Simulation summary

When PdPt2Au (Pmma) is calculated with r2SCAN, the D_calc is 18.31 g cm⁻³, the energy relative to the most stable decomposition products is 5 meV per atom, the atomization energy per atom is 4.77 eV/atom and the D(EF) is 1.08 per eV per atom.
When LiBi2VO6 (Cc) is calculated with r2SCAN+rVV10, the B0 is 52 GPa.
We ran r2SCAN on LiNbCrB6 (P6_3/mmc) (treated as non-magnetic) and found that its volume is 8 Å^3/atom.
We ran PET-MAD, harmonic, on a structure that the potential relaxed and DFT didn't on Co2In2Si3 (R-3m) and found that its lowest Γ-point optical phonon frequency from a machine-learned potential (negative if imaginary) is 8 cm-1, its maximum phonon frequency at Γ from a machine-learned interatomic potential (no NAC) is 449 cm-1, its lowest cell-doubling zone-boundary phonon frequency (MLIP, imaginary modes shown as negative) is -27 cm-1, its most negative phonon frequency (MLIP, 0 if no imaginary modes) is -27 cm-1 and its maximum phonon frequency (machine-learning potential) is 473 cm-1.
We ran r2SCAN+rVV10 on RhTaMoO7 (P63mc) and found that its volume is 13 Å^3/atom.
When YCrMoN4 (Cm) is calculated with r2SCAN (remark: the magnetic order is undecided), the maximum on-site magnetic moment is 1.96 Bohr magnetons, the μ_0M_s is 0.35 T and the absolute spin polarisation at the Fermi level is 15 %.
We ran derived from the RPA on the spins' coupling (on r2SCAN+U's orbitals) on Ga3MoO6 (Cm) and found that its RPA stabilisation of the most favourable antiparallel state with respect to the ferromagnet is 155 meV per magnetic atom.
We ran r2SCAN on Ba3YInSb4 (P2_1/m) and found that its net magnetic moment μ is 0.0 μB/atom.
When Fe3Ga5O12 (R3) is calculated with HSE06, the calculated band-gap energy is 3.4 eV.
When NiAuSn2Bi4 (P3) is calculated with r2SCAN+rVV10, the volume is 28 Å^3/atom.
We ran r2SCAN on CdTiN2 (Pna2_1) (remark: the crystal is unstable) and found that its negative of the reaction energy for O2 uptake is 6.49 eV per molecule.
When the (103) surface of AgAu2AsS4 (I-42m) is calculated with r2SCAN (remark: perhaps lowered by a distortion), the surface energy per unit area is 0.1 J/m^2.